PBEsol gives BaPd5Sb4 (space group I-4) a magnetic moment per atom of 0.0 Bohr magnetons per atom.

Meep, on r2SCAN with the gap of HSE06 predicts that AuPtSbSc2Si (space group R3m) has a wire grid polarizer contrast ratio at 365 nm of 38.8 dB and a WGP transmittance at 365 nm of 63 %.

r2SCAN+U gives K4MnO14V4Zn (space group P42/m) (remark: the magnetic order is undecided) a maximum local magnetic moment of 4.02 μB, a saturation magnetic polarisation J_s of 0.00 T and an energy change from FM to the most stable non-FM ordering of 0.0 meV per magnetic atom.

r2SCAN gives Mo4TcSiB2 (space group Fmm2) a D_calc of 8.88 g cm⁻³, an energy above the convex hull of competing phases of 28 meV per atom, an energy of cohesion of 6.13 eV atom⁻¹ and a density of states at the Fermi level of 0.64 per eV per atom.

r2SCAN+rVV10 predicts that InSb-IV(100) (space group Cmcm) has a work function Φ of 4.3 eV. In the lab, InSb (F-43m) shows a work function of 4.77 eV (300 K, photoelectric emission).

r2SCAN predicts that Ag8In4La (space group I4/mcm) has a volume of 21 Å³ per atom.

r2SCAN predicts that Be6O12Si5 (space group I-43m) has a magnetic moment per atom of 0.0 Bohr magnetons per atom.

Boltzmann equation in PET-OMat, on a structure that the potential relaxed and DFT didn't gives HgNpO4 (space group Cmmm) (temperature: 300) a coherence fraction κ_C/κ_L at room temperature (MLIP, BTE) of 3.00 %, a MLIP-BTE ratio of four-phonon to total scattering for heat-conducting modes at room temperature of 21.0 %, a phonon MFP at 50% of cumulative κ_L at room temperature from the Boltzmann transport equation with an MLIP of 12.7 nm, a κ_lat (a axis, 300 K, MLIP-BTE) of 5.07 W/m·K, a lattice contribution to the thermal conductivity along b at room temperature (Boltzmann transport, ML interatomic potential) of 1.00 W/m·K and a κ_L,c(300 K) from MLIP + phonon BTE of 7.01 W/m·K.

r2SCAN, with independent particles predicts that CHf3N (space group R-3) has a k_film(193 nm) of 1.84 and a real part of the film's complex refractive index at 193 nm of 2.11.

r2SCAN predicts that Au4HgPd3Po4Te6 (space group C2/m) has a D_calc of 10.30 g cm⁻³, an energy above the convex hull of competing phases of 96 meV per atom, an energy of cohesion of 2.81 eV atom⁻¹ and a density of states at the Fermi level of 0.51 per eV per atom.

r2SCAN+D4 predicts that AsBr2Hf2N4Zr2 (space group R-3m) has a formation energy per atom of -1.8 eV atom⁻¹.

r2SCAN gives As9Be10LuMn4Si (space group Cm) a magnetic moment per atom of 0.0 Bohr magnetons per atom.

G0W0 from PBEsol predicts that Fe8Co3Cu (space group P4/mmm) (start: PBEsol) has a G0W0/PBEsol hot-electron lifetime at 2 eV of 3.7 fs, an electron IMFP at 2 eV from PBEsol-based G0W0 of 1.1 nm, an inelastic lifetime τ of 2 eV holes from PBEsol-based G0W0 of 4.2 fs, a hole inelastic mean free path at 2 eV (G0W0 on top of PBEsol) of 0.6 nm, an electron IMFP at 5 eV from PBEsol-based G0W0 of 1.2 nm and a majority-to-minority electron IMFP ratio λ↑/λ↓ at 2 eV from G₀W₀ with a PBEsol starting point of 31.8.

r2SCAN gives B2NiW(11-2) (space group C2/m) (no spin) a work function Φ of 4.8 eV.

HSE06 predicts that Be2SnSiP4 (space group P-4m2) has a N_v*K* (electrons, HSE06) of 1, a HSE06 electron effective mass along the lightest direction of 0.24 m₀, a m_e* (HSE06, heaviest direction) of 0.42 m₀, a HSE06 minimum direct CB1–CB2 splitting near the CBM of 0.43 eV, an assured electron complexity factor (HSE06) of 1 and an assured DOS mass m_d* for electrons from HSE06 of 0.33 m₀.

r2SCAN predicts that Cu3GeO4 (space group C2/m) (temperature: 300) (remark: without scattering by spins) has a r2SCAN Boltzmann-transport lattice thermal conductivity κ_l along the best-conducting direction at room temperature of 34.96 W/m·K, a κ_L (avg., isotopically pure, 300 K, r2SCAN-BTE) of 26.18 W/m·K, a lattice thermal conductivity along the a axis at room temperature from the Boltzmann transport equation with r2SCAN of 34.49 W/m·K, a κ_lat,b (300 K, BTE, r2SCAN) of 29.17 W/m·K and a κ_L along c at room temperature (r2SCAN-BTE) of 12.75 W/m·K.